First-principles data

## amorphous In-Zn oxide (In:Zn = 1:5), hydroxyl's H at interstitial H (charge -1; with two electrons trapped on metals)
LAK on r²SCAN geometries results
remark: such values missed their lab check, which had only other elements; a learned potential made the glass; most sites may ionize in a larger cell; some sites include a lasting rearrangement of the glass; most sites are probably less stable than at charge +1
size of the quadrupole coupling C_Q of ²H (mean over the 11 sites where its O is bonded to 3 Zn): 0.227 MHz

## amorphous InGaZnO4 (cooled at 270 K/ps), hydroxyl's H at interstitial H (charge +1)
r2SCAN results
remark: such values missed their lab check, which had only other elements; a learned potential made the glass; some sites include a lasting rearrangement of the glass
size of the quadrupole coupling C_Q of ²H (mean over 36 sites): 0.248 MHz
size of the quadrupole coupling C_Q of ²H (lowest of 36 sites): 0.130 MHz
size of the quadrupole coupling C_Q of ²H (highest of 36 sites): 0.306 MHz
scatter (1σ) of the size of the quadrupole coupling C_Q of ²H (over 36 sites): 0.047 MHz
size of the quadrupole coupling C_Q of ²H (mean over the 7 sites where its O is bonded to 2 In and 1 Zn): 0.256 MHz

## amorphous In-Ga-Zn-O (In:Ga:Zn = 4:1:1), H on metal at an O vacancy holding one H (charge -1; with two electrons trapped on metals)
LAK on r²SCAN geometries results
remark: such values missed their lab check, which had only other elements; a learned potential made the glass; most sites may ionize in a larger cell; some sites aren't minima in HSE06; some sites include a lasting rearrangement of the glass; most sites are probably less stable than at charge +1
size of the quadrupole coupling C_Q of ²H (mean over 23 sites): 0.062 MHz
size of the quadrupole coupling C_Q of ²H (lowest of 23 sites): 0.029 MHz
size of the quadrupole coupling C_Q of ²H (highest of 23 sites): 0.099 MHz
scatter (1σ) of the size of the quadrupole coupling C_Q of ²H (over 23 sites): 0.018 MHz
size of the quadrupole coupling C_Q of ²H (mean over the 3 sites where it's bonded to 1 In): 0.064 MHz
size of the quadrupole coupling C_Q of ²H (mean over the 6 sites where it's bonded to 2 In): 0.063 MHz

## amorphous In-Ga-Zn-O (In:Ga:Zn = 2:3:1), H on metal at an O vacancy holding one H (charge +1)
LAK on r²SCAN geometries results
remark: such values missed their lab check, which had only other elements; a learned potential made the glass; some sites include a lasting rearrangement of the glass
size of the quadrupole coupling C_Q of ²H (mean over 24 sites): 0.068 MHz
size of the quadrupole coupling C_Q of ²H (lowest of 24 sites): 0.027 MHz
size of the quadrupole coupling C_Q of ²H (highest of 24 sites): 0.103 MHz
scatter (1σ) of the size of the quadrupole coupling C_Q of ²H (over 24 sites): 0.019 MHz
size of the quadrupole coupling C_Q of ²H (mean over the 3 sites where it's bonded to 2 Ga): 0.077 MHz
size of the quadrupole coupling C_Q of ²H (mean over the 15 sites where it's bonded to 1 In and 1 Ga): 0.074 MHz

## amorphous In-Ga-Zn-O (In:Ga:Zn = 2:2:1), hydroxyl's H at interstitial H (charge +1)
HSE06 on r²SCAN geometries results
remark: such values missed their lab check, which had only other elements; a learned potential made the glass; some sites include a lasting rearrangement of the glass
size of the quadrupole coupling C_Q of ²H (mean over the 4 sites where its O is bonded to 3 In): 0.220 MHz